Simulation summary

| Compound | Symmetry | System | Theory | Result |
|---|---|---|---|---|
| AgAl | P3m1 | neutral Ag vacancy (site 3 of 4), 32-atom cell | DFT-PBEsol | DOS within ~0.4 eV of E_F 0.339 states/eV per atom |
| monoclinic HfTaSe4 | No. 10 | free-standing 2D crystal, 2 layers | rev-vdW-DF2 | DOS within ~0.2 eV of E_F 0.374 states/eV per atom |
| monoclinic BiSbTe3 | No. 12 | free-standing 2D crystal, 2 layers | DFT-HSE06 | theoretical band gap 0.7 eV |
| rhombohedral yttrium monochloride | No. 166 | free-standing 2D crystal, 1 layer | DFT-PBE | WF 4.8 eV |